AuS2Cl [C2221] by r2SCAN+D4 -> effective mass of electrons 1.05 m₀
Be1 Cd2 Se3 [P3m1, no. 156] by PBEsol -> effective mass of electrons 0.10 m₀
Cd1 H6 Ir1 Rb1 [F4̄3m, no. 216] by LDA (VWN) (remark: doubtful) -> effective mass of electrons 1.05 m₀
Al5 As2 Bi1 Se3 [Pmm2, no. 25] by MS1 -> effective mass of electrons 0.39 m₀
C2 Si1 Zr1 [P3m1, no. 156] by HSE06 (remark: doubtful) -> effective mass of electrons 0.25 m₀
Mg2AlNbO6 [Fm-3m] by N12-SX -> effective mass of electrons 0.38 m₀
Lu1 O6 Sb1 Ti1 [P312, no. 149] by r2SCAN -> effective mass of electrons 1.00 m₀
As4 Ca3 Cu2 Mg2 [P3̄m1, no. 164] by TASK -> effective mass of electrons 0.44 m₀
F6 H1 Hf1 In1 [P1, no. 1] by HSE06 -> effective mass of electrons 0.80 m₀
Ca1 O2 S1 Sn1 [P4mm, no. 99] by mTASK -> effective mass of electrons 0.22 m₀
Ga2 In2 S3 Se1 [R3m, no. 160] by r2SCAN+D3(BJ)+SOC -> effective mass of electrons 0.18 m₀
H1 Ir1 S1 Se1 [R3m, no. 160] by r2SCAN -> effective mass of electrons 0.45 m₀